Computed values

Calculations on Sr₃In₄Bi₄ in Immm with r2SCAN+rVV10 yield an electrons per atom (filled shells, In 5s) of 1.4, a band centre from the Fermi level (filled shells, In 5s) of -4.98 eV, an electrons per atom (filled shells, In 5p) of 1.9, an electrons per atom (filled shells, Bi 6s) of 1.8, a band centre from the Fermi level (filled shells, Bi 6s) of -10.85 eV and an electrons per atom (filled shells, Bi 6p) of 3.9. With r2SCAN, we obtain for ZrPt₉Ga₂ in P4/mmm a formation energy of -0.7 eV per atom. With r2SCAN, we obtain for MnCo₂Al₄ in R3̄m a plasma frequency of 4.13 eV, a rms Fermi velocity of 5.17 ×10⁵ m/s, a resistivity times mean free path of 15.5 ×10⁻¹⁶ Ω m², a lowest plasma frequency of 1.30 eV, a highest plasma frequency of 4.98 eV and a resistivity times mean free path along best axis of 10.8 ×10⁻¹⁶ Ω m². With r2SCAN, we obtain for V₆GaAs in Pm3̄ a states at the Fermi level of 1.28 per eV per atom. With HSE06, we obtain for Sr6La3Cu3Ti3O20 in Cm a calculated band gap of 1.7 eV. Calculations on AgAu₆Zn₂ in P6̄2m with r2SCAN yield a states at the Fermi level per eV per atom of its element (Ag 4d) of 0.048, a states at the Fermi level per eV per atom of its element (Au 5d) of 0.065 and a states at the Fermi level per eV per atom of its element (Zn 3d) of 0.004. With r2SCAN, we obtain for NaLi2InCl6 in R3 a r2SCAN gap without the coupling of 4.33 eV. With r2SCAN, we obtain for LaCuAu₄Al₂ in R3̄m a permittivity at 633 nm (ε1) of -14 and a permittivity at 633 nm (ε2) of 20. Calculations on Fe3Sb2O4Br4 in Cmce with r2SCAN+U+rVV10 yield an energy above hull of 0.0 meV/atom, a density of 4.68 g/cm³ and a formation energy with spin-orbit coupling of -1.216 eV/atom. With r2SCAN, we obtain for Pt₂TiAl in Pmmm a states at Fermi level with spin-orbit coupling of 0.39 per eV per atom and a cohesive energy with spin-orbit coupling of 5.65 eV/atom. Calculations on Y₂IrPtC in P4/mmm with r2SCAN yield a nearest neighbours (Ir–C) of 1.90 Å, a nearest neighbours (Y–C) of 2.49 Å and a nearest neighbours (Y–Pt) of 3.13 Å. Calculations on AgAlP2S6 in Fdd2 with r2SCAN yield a formation energy of -0.5 eV per atom.